Compound  Symmetry  Functional  Density [g/cm³]  Energy above the convex hull of competing phases [meV per atom]  Cohesive energy [eV/atom]
CaAgSe2  R-3m  DFT-r2SCAN  4.93  94  3.63
VTaTi2N6  R3  DFT-r2SCAN  6.48  224  6.26